Simulation summary

| compound | space group | method | calculated band gap [eV] |
|---|---|---|---|
| Zn2Pb2AsP2Sb | C2 | GGA-PBEsol | 0.00 |
| BaSrAl2Ga2O8 | P-3 | DSH | 7.35 |